Calculations on β-diniobium nitride(20-21) surface with r2SCAN yield a γ_surf of 2.75 J/m^2.
With r2SCAN, we obtain for the (02-21) surface of TbHf2Co9 (space group R-3m) a γ_surf of 2.20 J/m^2.